Computed values

Rh<sub>8</sub>ZrSb<sub>2</sub> in Immm, neutral point defect H<sub>i</sub>, 33-atom cell / r2SCAN meta-GGA / density of states within about 0.4 eV of the Fermi energy: 0.719 states/eV per atom
In<sub>7</sub>AgBa<sub>2</sub> in P-4m2 / rev-vdW-DF2 / density of states within about 0.4 eV of the Fermi energy: 0.384 states/eV per atom
Ta2NbO6 in P42/mnm / DFT (PBEsol) / density of states within about 0.4 eV of the Fermi energy: 0.305 states/eV per atom
Bi<sub>2</sub>Cu<sub>2</sub>LaS<sub>2</sub>O<sub>4</sub> in C2/m, point defect B<sub>S</sub>, 1 in 8 / r2SCAN+D3(BJ) / density of states within about 0.4 eV of the Fermi energy: 0.206 states/eV per atom
SnVSe<sub>4</sub> in P-1 / rVV10 / density of states within about 0.4 eV of the Fermi energy: 0.685 states/eV per atom / spin polarization around the Fermi energy: 40.81 % / largest local magnetic moment (spin contribution): 0.948 Bohr magnetons
NiPtGe<sub>2</sub> in P2<sub>1</sub>/m, point defect Au<sub>Pt</sub>, 25% Au / DFT (PBEsol) / density of states within about 0.4 eV of the Fermi energy: 0.352 states/eV per atom
MoZrN<sub>2</sub> in R-3, neutral point defect v<sub>Zr</sub> (site 2 of 2), 48-atom cell / v2-sregTM / density of states within about 0.4 eV of the Fermi energy: 0.351 states/eV per atom
AuPd<sub>4</sub> in Immm / MS0 / density of states within about 0.4 eV of the Fermi energy: 1.437 states/eV per atom
SnGe<sub>5</sub> in P-3m1, neutral point defect v<sub>Ge</sub> (site 3 of 5), 36-atom cell / HSE06 hybrid DFT (remark: doubtful) / density of states within about 0.4 eV of the Fermi energy: 0.170 states/eV per atom
Au<sub>2</sub>Y<sub>2</sub>Si<sub>3</sub> in P2<sub>1</sub>/m / vdW-DF2 / density of states within about 0.4 eV of the Fermi energy: 0.290 states/eV per atom
NiHfSi<sub>2</sub> in P4/nmm / r2SCAN+rVV10 / density of states within about 0.4 eV of the Fermi energy: 0.574 states/eV per atom
Sn<sub>2</sub>Ir<sub>2</sub>Ba in Cmme, point defect Al<sub>Sn</sub> (4-fold site), 1 in 12 / DFT (PBEsol) / density of states within about 0.4 eV of the Fermi energy: 0.558 states/eV per atom
Hf3Nb3TiC7 in Cm, neutral Nb vacancy (site 2 of 3), 42-atom cell / r2SCAN meta-GGA / density of states within about 0.4 eV of the Fermi energy: 0.224 states/eV per atom
PdCaAs<sub>2</sub> in P2<sub>1</sub>/m, point defect Ge<sub>As</sub> (4-fold site), 1 in 16 / optB88-vdW / density of states within about 0.4 eV of the Fermi energy: 0.356 states/eV per atom
6R-TaSe<sub>2</sub>, point defect Al<sub>Ta</sub> (site 1 of 2), 1 in 8 / r2SCAN+D3(BJ) (remark: doubtful: the cells may differ in a second way, such as a distortion that only some of them made, so their differences needn't come from the stated change) / density of states within about 0.4 eV of the Fermi energy: 0.423 states/eV per atom
V<sub>8</sub>Ta<sub>3</sub>Zr in P3m1, neutral point defect Va<sub>V</sub> (site 1 of 4), 36-atom cell / DFT (PBEsol) / density of states within about 0.4 eV of the Fermi energy: 1.178 states/eV per atom
ordered W<sub>0.5</sub>Mo<sub>1.5</sub>N in P-4m2, neutral point defect v<sub>N</sub> (next to 2 Mo and 4 W), 24-atom cell / r2SCAN+SOC / density of states within about 0.4 eV of the Fermi energy: 0.578 states/eV per atom
ordered Hf<sub>0.5</sub>Ti<sub>1.5</sub>C in P-3m1, neutral point defect Ti<sub>Hf</sub>, 36-atom cell / vdW-DF3-opt2 / density of states within about 0.4 eV of the Fermi energy: 0.864 states/eV per atom
Nb2WSi3C6 in P3m1, Ge substituting for C (site 1 of 6), 1 in 24 / DFT (PBEsol) / density of states within about 0.4 eV of the Fermi energy: 0.286 states/eV per atom
Ag<sub>2</sub>Au<sub>10</sub>Ca in P-1, neutral point defect Ag<sub>i</sub>, 26-atom cell / SOGGA11 / density of states within about 0.4 eV of the Fermi energy: 0.283 states/eV per atom
V<sub>2</sub>Zr<sub>3</sub>C<sub>5</sub> in C2/m, point defect N<sub>C</sub> (next to 3 V and 3 Zr), 1 in 15 / r2SCAN meta-GGA / density of states within about 0.4 eV of the Fermi energy: 0.357 states/eV per atom
URhAl in P-62m / HSE06 hybrid DFT / density of states within about 0.4 eV of the Fermi energy: 0.502 states/eV per atom / spin polarization around the Fermi energy: 6.51 % / largest local magnetic moment (spin contribution): 1.983 Bohr magnetons; vs experimental value: ordered moment = 0.94 μB (ZrNiAl type, for U, polarized neutron diffraction)
AlTa<sub>3</sub>C<sub>2</sub> in P6<sub>3</sub>/mmc, point defect Hf<sub>Ta</sub> (3-fold site), 16.7% Hf / r2SCAN meta-GGA / density of states within about 0.4 eV of the Fermi energy: 0.279 states/eV per atom
Pd<sub>7</sub>Fe in Fmmm / DFT (PBEsol) / density of states within about 0.4 eV of the Fermi energy: 1.126 states/eV per atom / spin polarization around the Fermi energy: -17.90 % / largest local magnetic moment (spin contribution): 3.337 Bohr magnetons
δ-Al<sub>3</sub>Pd<sub>2</sub> in P-3m1, vanadium on the palladium site, 1 in 18 / HSE06 hybrid DFT / density of states within about 0.4 eV of the Fermi energy: 0.218 states/eV per atom / spin polarization around the Fermi energy: -0.50 % / total magnetization of the cell: 3.588 Bohr magnetons / largest local magnetic moment (spin contribution): 2.716 Bohr magnetons
Mg<sub>9</sub>Si<sub>5</sub> in P6<sub>3</sub>/m, point defect Hf<sub>Mg</sub> (11-fold site), 1 in 18 / r2SCAN meta-GGA / density of states within about 0.4 eV of the Fermi energy: 0.235 states/eV per atom
Cu<sub>3</sub>CaS<sub>3</sub> in R-3, neutral point defect Cu<sub>S</sub>, 28-atom cell / r2SCAN+rVV10 / density of states within about 0.4 eV of the Fermi energy: 0.587 states/eV per atom
4H-NbSe<sub>2</sub>, point defect Si<sub>Se</sub> (site 4 of 4), 3.12% Si / r2SCAN+D3(BJ) (remark: doubtful: the cells may differ in a second way, such as a distortion that only some of them made, so their differences needn't come from the stated change) / density of states within about 0.4 eV of the Fermi energy: 0.607 states/eV per atom
CoRhRu in P3m1, neutral point defect Ru<sub>Co</sub>, 27-atom cell / DFT (PBEsol) / density of states within about 0.4 eV of the Fermi energy: 1.257 states/eV per atom / spin polarization around the Fermi energy: -6.56 % / largest local magnetic moment (spin contribution): 1.387 Bohr magnetons
Sr3Ir4Sn4 in I-42m, neutral Sn-on-Ir antisite, 33-atom cell / HSE06 hybrid DFT / density of states within about 0.4 eV of the Fermi energy: 0.249 states/eV per atom
Cr3Si-type RhNb<sub>3</sub>, point defect Zr<sub>Nb</sub>, 1 in 24 / DFT (PBEsol) / density of states within about 0.4 eV of the Fermi energy: 0.891 states/eV per atom
W<sub>2</sub>TiZrSi<sub>8</sub> in C222 / DFT (PBEsol) / density of states within about 0.4 eV of the Fermi energy: 0.348 states/eV per atom